DFT results

compound; system; functional; remark; result; expt.
NiBi2/3C-SiC(100) Schottky junction; -; r²SCAN with HSE06 band edges; this method failed its lab check; "E_c − E_F at the interface 0.67 eV; E_F − E_v at the interface 1.55 eV"; -
I4/mcm Ta2B(001) on Fm-3m NiO(100); -; r²SCAN+rVV10 with HSE06 band edges; this method failed a lab check: a barrier's change between two metals on one substrate; "E_c − E_F at the interface 1.96 eV; E_F − E_v at the interface 2.66 eV"; -
film of cubic yttrium dihydride (111) on monoclinic tantalum pentoxide (100); -; r²SCAN+rVV10 with HSE06 band edges; this method failed a lab check: a barrier's change between two metals on one substrate; "E_c − E_F at the interface 0.36 eV; E_F − E_v at the interface 4.32 eV"; -
ruthenium aluminide/aluminum nitride (000-1) Schottky junction; -; r²SCAN with HSE06 band edges; this method failed its lab check; "E_c − E_F at the interface 2.76 eV; E_F − E_v at the interface 2.85 eV"; -
monolayer ZrSe2 on Ti3C2Cl2; -; r²SCAN+rVV10 with HSE06 band edges; this method failed a lab check: a barrier's change between two contacts, against spectra; "E_c − E_F at the interface 0.222 eV; E_F − E_v at the interface 0.82 eV"; -
RuSb on ZnO(000-1); -; r²SCAN with HSE06 band edges; this method failed its lab check; "E_c − E_F at the interface 0.27 eV; E_F − E_v at the interface 2.23 eV"; -
film of tetragonal chromium dioxide (101) on hexagonal beryllium oxide (10-10); -; r²SCAN+rVV10 with HSE06 band edges; this method failed a lab check: a barrier's change between two metals on one substrate; "E_c − E_F at the interface 7.79 eV; E_F − E_v at the interface 1.81 eV"; -
film of orthorhombic nickel monosilicide (001) on trigonal CaMg2Bi2(10-11); -; r²SCAN+rVV10 with HSE06 band edges; this method failed a lab check: a barrier's change between two metals on one substrate; E_c − E_F at the interface 0.56 eV; -
Si(110)/CoSi2(110) heterointerface with Al atoms occupying Si sites; 1.59×10¹⁴ cm⁻²; r2SCAN meta-GGA; "an idealized interface; this method failed its lab check"; "electron barrier height 0.35 eV; Schottky barrier height for holes 0.43 eV"; -
nickel monosilicide/silicon(100) Schottky junction, with interfacial Ba; -; r²SCAN with HSE06 band edges; this method failed its lab check; "E_c − E_F at the interface 0.35 eV; E_F − E_v at the interface 0.77 eV"; -
rhodium/aluminum antimonide (001) Schottky junction; -; r²SCAN with HSE06 band edges; "this method failed a lab check: a barrier's change between two contacts on one III–V crystal; this method failed a lab check: a barrier's change between two nitrides or other such compounds on Si or Ge"; "E_c − E_F at the interface 1.04 eV; E_F − E_v at the interface 0.53 eV"; -
Zr2Ga on InAlAs2(001); -; r²SCAN with HSE06 band edges; this method failed its lab check; "E_c − E_F at the interface 0.55 eV; E_F − E_v at the interface 0.81 eV"; -
WGe2 on β-Ga2O3(100); -; r²SCAN with HSE06 band edges; this method failed its lab check; "E_c − E_F at the interface 1.65 eV; E_F − E_v at the interface 2.53 eV"; -
amorphous Hf0.1Zr0.9O2/3C-SiC interface; -; r²SCAN with hybrid band edges; "a learned potential made the glass; this method failed its lab check"; "conduction band offset (CBO, Hf0.1Zr0.9O2 minus 3C-SiC) 2.061 eV; valence band offset (VBO, barrier for holes from 3C-SiC into Hf0.1Zr0.9O2) 1.294 eV"; -
film of hexagonal yttrium diboride (11-20) on monoclinic Cu2SiSe3(010); -; r²SCAN+rVV10 with HSE06 band edges; this method failed a lab check: a barrier's change between two metals on one substrate; "E_c − E_F at the interface 0.33 eV; E_F − E_v at the interface 1.09 eV"; -
film of hexagonal Zr5Al3C(10-10) on cubic Ca3SnO(110); -; r²SCAN+rVV10 with HSE06 band edges; this method failed a lab check: a barrier's change between two metals on one substrate; "E_c − E_F at the interface 0.34 eV; E_F − E_v at the interface -0.09 eV"; -
zirconium/gallium nitride (0001) Schottky junction; -; r²SCAN with HSE06 band edges; this method failed its lab check; "E_c − E_F at the interface 2.29 eV; E_F − E_v at the interface 0.87 eV"; -
film of hexagonal samarium(0001) on orthorhombic BaSiN2(010); -; r²SCAN+rVV10 with HSE06 band edges; "this method failed a lab check: a barrier's change between two metals on one substrate; 4f levels left out"; "E_c − E_F at the interface 1.69 eV; E_F − E_v at the interface 2.45 eV"; -
film of orthorhombic Ru4Si3(001) on rhombohedral NaHoS2(10-14); -; r²SCAN+rVV10 with HSE06 band edges; "this method failed a lab check: a barrier's change between two metals on one substrate; 4f levels left out"; "E_c − E_F at the interface 0.89 eV; E_F − E_v at the interface 2.22 eV"; -
magnesium/gallium nitride (10-10) Schottky junction; -; r²SCAN with HSE06 band edges; this method failed its lab check; "E_c − E_F at the interface 1.86 eV; E_F − E_v at the interface 1.30 eV"; Mg on GaN: Schottky barrier for electrons = 0.77 eV (n-type, ion sputtered and annealed, XPS), Schottky barrier for holes = 1.92 eV (ion sputtered and annealed surface, XPS)
Ga on Si(001); -; r²SCAN with HSE06 band edges; -; "E_c − E_F at the interface 0.75 eV; E_F − E_v at the interface 0.37 eV"; Ga on Si: Schottky barrier for electrons = 0.72 eV (C-V)
TaNi3/3C-SiC(110) Schottky junction; -; r²SCAN with HSE06 band edges; this method failed its lab check; "E_c − E_F at the interface 0.69 eV; E_F − E_v at the interface 1.53 eV"; -
MgLa/SiGe(100) Schottky junction; -; r²SCAN with HSE06 band edges; this method failed its lab check; "E_c − E_F at the interface 0.20 eV; E_F − E_v at the interface 0.83 eV"; -
ErAu2/4H-SiC(000-1) Schottky junction; -; r²SCAN with HSE06 band edges; "this method failed its lab check; 4f levels left out"; "E_c − E_F at the interface 2.40 eV; E_F − E_v at the interface 0.73 eV"; -
film of tetragonal HfSiS(001) on tetragonal lanthanum copper oxysulfide (001); -; r²SCAN+rVV10 with HSE06 band edges; this method failed a lab check: a barrier's change between two metals on one substrate; "E_c − E_F at the interface 2.28 eV; E_F − E_v at the interface 0.57 eV"; -
film of body-centered cubic sodium(110) on orthorhombic zinc orthostannate (010) [spinel (110)]; -; r²SCAN+rVV10 with HSE06 band edges; this method failed a lab check: a barrier's change between two metals on one substrate; "E_c − E_F at the interface 0.11 eV; E_F − E_v at the interface 2.71 eV"; -
monolayer MoS2 on PdTe2; -; r²SCAN+rVV10 with HSE06 band edges; this method failed a lab check: a barrier's change between two contacts, against spectra; "E_c − E_F at the interface 0.659 eV; E_F − E_v at the interface 1.419 eV"; -
film of cubic PtAl(111) on trigonal CaO2H2(0001); -; r²SCAN+rVV10 with HSE06 band edges; this method failed a lab check: a barrier's change between two metals on one substrate; "E_c − E_F at the interface 2.05 eV; E_F − E_v at the interface 4.09 eV"; -
amorphous Si0.2Hf0.8O2/4H-SiC interface; -; r²SCAN with hybrid band edges; "a learned potential made the glass; this method failed a lab check: barrier for electrons"; conduction band offset (CBO, Si0.2Hf0.8O2 minus 4H-SiC) 1.254 eV; -
VB2 on InAlAs2(001); -; r²SCAN with HSE06 band edges; this method failed its lab check; "E_c − E_F at the interface 0.40 eV; E_F − E_v at the interface 0.96 eV"; -
CuAu(101) deposited on diamond-type carbon(111); -; r²SCAN+rVV10 with HSE06 band edges; -; E_c − E_F at the interface 3.75 eV; -
AuSn/aluminum phosphide (001) Schottky junction; -; r²SCAN with HSE06 band edges; this method failed its lab check; "E_c − E_F at the interface 0.75 eV; E_F − E_v at the interface 1.50 eV"; -